{"formula": "bare TiN(100)", "case": "C atom (bonded to 3 H and Si; one of 2 alike) of intact adsorbed SiMe2(NMe2)2, coverage 0.86 per nm²", "xc": "r²SCAN ΔSCF on r²SCAN+rVV10 geometries", "remark": "not checked against measurements", "initial-state part of the C 1s shift (relative to C bonded to 3 H and Si in gaseous SiMe2(NMe2)2, after adding the adsorbate-free surface's work function) [eV]": 1.11}
{"formula": "gaseous TaCl2⁺", "case": "triplet, cation of: tantalum dichloride", "xc": "PBE0-D3(BJ)//ωB97X-D3(BJ)", "remark": "the singlet is spin-contaminated, so the true gap is probably about twice this", "electronic energy of the singlet relative to the triplet [eV]": 0.21}
{"formula": "pristine surface of amorphous Al2O3", "case": "surface Al atom (bonded to 3 O, and to Cl of the adsorbate; 0.2 Å below the adsorbate-free surface's top heavy atom) beside reacted SiCl4 (split into Cl2Si (on O) and 2 × Cl (on Al)), coverage 0.90 per nm²", "xc": "HSE06 ΔSCF on r²SCAN+rVV10 geometries", "remark": "its lab check passed, but had no case like this; one small patch, and a learned potential made the glass; its calibration, in a metal, may not carry over; other products may be lower", "core-level Al 2p3/2 binding energy (from the vacuum level of the adsorbate-free surface, calibrated to one measured line) [eV]": 80.60}
{"formula": "Ge", "case": "substitutional Zr dopant, in its lowest form at each charge", "xc": "hybrid DFT (HSE06)", "relaxation volume (charge 0) [Å³]": 5.5, "slope of the formation energy with tensile biaxial strain in the (001) plane (charge 0) [meV/%]": -32, "slope of the formation energy with tensile strain under uniaxial stress along [110] (charge 0, minimum over orientations) [meV/%]": -67, "slope of the formation energy with tensile strain under uniaxial stress along [110] (charge 0, maximum over orientations) [meV/%]": 35}
{"formula": "amorphous In-Ga-Zn-O (In:Ga:Zn = 5:1:6)", "case": "O atom (bonded to 1 In and 2 Zn; 3.20 Å from the defect) at an O vacancy holding one H (charge -1; as H on metal; the missing O was bonded to 2 In and 2 Zn; nearest metals Zn at 1.8 Å, In at 2.0 Å, Zn at 2.3 Å, In at 2.7 Å and In at 3.7 Å)", "xc": "DFT (r2SCAN)", "remark": "not checked against measurements; a learned potential made the glass; it may ionize in a larger cell; metals trap two of the electrons, and in HSE06 such forms are almost never as stable as charge +1; without the cell's charged background, about 0.2 eV higher per unit of positive charge; with the core hole its sign may differ", "initial-state O 1s binding-energy shift (relative to its element's mean in the defect-free film) [eV]": 0.30, "initial-state O 1s binding-energy shift (relative to the same atom without the defect) [eV]": 0.02}
{"formula": "amorphous In-Ga oxide (In:Ga = 1:1)", "case": "Ga atom (bonded to 4 O; 3.09 Å from the defect) at an O vacancy holding one H (charge -1; as H on metal; the missing O was bonded to 3 In; nearest metals In at 1.6 Å, In at 2.1 Å, Ga at 3.1 Å, In at 3.5 Å and In at 3.6 Å)", "xc": "DFT (r2SCAN)", "remark": "not checked against measurements; a learned potential made the glass; it may ionize in a larger cell; metals trap two of the electrons, and in HSE06 such forms are almost never as stable as charge +1; without the cell's charged background, about 0.2 eV higher per unit of positive charge; with the core hole its sign may differ", "initial-state Ga 1s binding-energy shift (relative to its element's mean in the defect-free film) [eV]": 0.29, "initial-state Ga 1s binding-energy shift (relative to the same atom without the defect) [eV]": 0.04}
{"formula": "gas-phase dissociative ionization e⁻ + GaH2(NHMe) → GaH2⁺ + NHMe + 2 e⁻", "xc": "PBE0-D3(BJ)//ωB97X-D3(BJ)", "remark": "not checked against measurements", "thermochemical threshold energy at 0 K [eV]": 10.59}
{"formula": "NH3* → NH2* + H* on Mo(111)", "xc": "rev-vdW-DF2", "remark": "not checked against measurements", "reaction energy (each species adsorbed separately) [eV]": -0.69}
{"formula": "OH-covered amorphous HfO2 (6.7 nm⁻²)", "case": "etch step *Hf + *OH + HF(g) → *Hf-F + H2O(g) (HF turning OH into H2O), 1.19 nm² cell", "xc": "ωB97M-V//r²SCAN+rVV10", "remark": "not checked against measurements; a better way to the gas may need less; one patch of a glass that a learned potential made; other bonds change too", "desorption energy of the gaseous product [eV]": 0.94}
{"formula": "[Zr(HPO4)(OH)2(H2O)3] in aqueous solution", "case": "pentagonal bipyramidal, singlet, ligand bound by 2 phosphoryl O, protonated at phosphoryl O; ligand, in any protonation state: phosphate", "xc": "B3LYP-D4/C-PCM with no outer waters", "O-H bond length of the most positive H [Å]": 0.971, "zero-point energy [kJ/mol]": 331.2, "coordination number of Zr": 7}
{"formula": "gas-phase reaction Rh(EtCp)(C2H4)2 + H2 → RhH(C2H4)2 + EtCpH", "xc": "transition-state theory on r²SCAN-D4//PBE0-D3(BJ)", "remark": "not checked against measurements; the saddle lies below the separated products; oxidative addition wasn't searched", "log10 of the rate per molecule in s⁻¹ under 100 Pa of the co-reactant (200 °C)": -12.3, "log10 of the rate per molecule in s⁻¹ under 100 Pa of the co-reactant (300 °C)": -9.5, "log10 of the rate per molecule in s⁻¹ under 100 Pa of the co-reactant (400 °C)": -7.5}
{"formula": "SiHN(CH3)2* → SiN(CH3)2* + H* on the Si-terminated NiSi2(111) surface", "xc": "r²SCAN+rVV10//rev-vdW-DF2", "remark": "not checked against measurements", "reaction energy (each species adsorbed separately) [eV]": -0.15}